First-principles data

The reaction Hf* + 4 F* + HCl(g) → Hf vacancy + HfF3Cl(g) + HF(g) at a top Hf atom (originally bonded to 6 F; already out on the surface, 6.3 Å from its lattice site) on fluorine-terminated m-HfO2(-111) with a F surface density of 18.3 nm⁻² (for a reconstructed variant of the surface, lateral cell area 1.31 nm²) was studied in rev-vdW-DF2//r2SCAN+rVV10 (remark: r2SCAN+rVV10 missed its lab check on which materials etch; the surface has many rebuilt forms, and lower ones may exist; the surface is metastable, as it has a lower form), where its overall reaction energy per atom removed equals 2.22 eV.